Simulation summary

When WSe2 (P63/mmc) is measured, the band gap is 1.2 eV (layer-type).
Q: What does HSE06 give for 2H-tungsten(IV) selenide (No. 194)?
A: The calculated VBM–CBM gap is 1.59 eV.

Q: What does HSE06 give for Cd₃HgAs₂I₃ (No. 61)?
A: The calculated VBM–CBM gap is 1.99 eV.

Task: estimate the HSE06 result for Sn₂ZnCdCu₄S₈ (No. 111).
Answer: calculated VBM–CBM gap 1.24 eV

Q: What does an optimally tuned hybrid with spin-orbit coupling give for RbSi₃As₃ (No. 31)?
A: The calculated VBM–CBM gap is 1.67 eV.

Q: What does HSE06 give for BiNOF₆ (No. 205)?
A: The calculated VBM–CBM gap is 4.97 eV.

Task: estimate the r²SCAN result for SnPd₂Li (No. 225).
Answer: calculated VBM–CBM gap 0.00 eV

Q: What does HSE06 give for Si2B2O7 (Pmn21)?
A: The calculated VBM–CBM gap is 8.18 eV.

Task: estimate the r²SCAN result for Cd2ZnI6 (Cm).
Answer: calculated VBM–CBM gap 2.10 eV

Q: What does DD-r2SCANH with spin-orbit coupling give for K2AgInP2 (Ibam)?
A: The calculated VBM–CBM gap is 1.63 eV.

Q: What does r2SCAN+rVV10 give for NiTa₂S₆ (No. 164)?
A: The calculated VBM–CBM gap is 0.00 eV.

Q: What does HSE06 give for Sn₆Tl₆MgCs₆ (No. 148)?
A: The calculated VBM–CBM gap is 0.95 eV.

Q: What does r²SCAN give for MoWB₄ (No. 59)?
A: The calculated VBM–CBM gap is 0.00 eV.

Q: What does HSE06 give for WTa₂EuS₆ (No. 38)?
A: The calculated VBM–CBM gap is 1.57 eV.

Task: estimate the r²SCAN result for hexagonal Sb₂Te.
Answer: calculated VBM–CBM gap 0.00 eV

Q: What does HSE06 give for Ba3PdO4 (Immm)?
A: The calculated VBM–CBM gap is 3.32 eV.

Q: What does HSE06 give for Au₂Zn₂CuAgSi₂Te₈ (No. 3)?
A: The calculated VBM–CBM gap is 1.06 eV.

Q: What does HSE06 give for Tl5SrTiNbSe8 (P21212)?
A: The calculated VBM–CBM gap is 2.48 eV.

Q: What does HSE06+D3 give for HgCu₂SiTe₄ (No. 121)?
A: The calculated VBM–CBM gap is 0.95 eV.

Q: What does HSE06 give for β-Sr2SiO4 (P21/c)?
A: The calculated VBM–CBM gap is 6.34 eV.

Q: What does r²SCAN give for GaK₃I₆ (No. 36)?
A: The calculated VBM–CBM gap is 2.20 eV.

Task: estimate the r2SCAN+U result for CdMn3Sb4O14 (P3121).
Answer: calculated VBM–CBM gap 1.31 eV

Task: estimate the HSE06 result for Y₃NTe₃ (No. 14).
Answer: calculated VBM–CBM gap 1.79 eV

Experimentally, Sc2Se3 (Fddd) has a band gap of 2.13 eV.
Q: What does HSE06 give for scandium sesquiselenide (No. 70)?
A: The calculated VBM–CBM gap is 1.46 eV.

Task: estimate the r2SCANh result for Ga₄CaO₇ (No. 15).
Answer: calculated VBM–CBM gap 4.26 eV

Task: estimate the HSE06 result for Al₃MgNOF₁₂ (No. 25).
Answer: calculated VBM–CBM gap 5.53 eV

Q: What does r²SCAN give for Rb₃ScB₂O₆ (No. 227)?
A: The calculated VBM–CBM gap is 1.76 eV.

Task: estimate the r²SCAN result for Cd₂Si₂AsP₃ (No. 5).
Answer: calculated VBM–CBM gap 1.53 eV

Task: estimate the r²SCAN result for In3GeO6 (Ia-3).
Answer: calculated VBM–CBM gap 0.00 eV

Q: What does HSE06 give for K2Na9LiAl2As6 (P1)?
A: The calculated VBM–CBM gap is 1.35 eV.

Q: What does r²SCAN give for lakargiite (calcium zirconium trioxide)?
A: The calculated VBM–CBM gap is 4.58 eV.

Q: What does r2SCANh give for KLiHfO3 (Cmcm)?
A: The calculated VBM–CBM gap is 5.67 eV.

Experimentally, CaTiO3 (orthorhombic, Pnma) has a band gap of 3.6 eV.
Q: What does DD-r2SCANH give for calcium titanium trioxide (No. 161)?
A: The calculated VBM–CBM gap is 4.91 eV.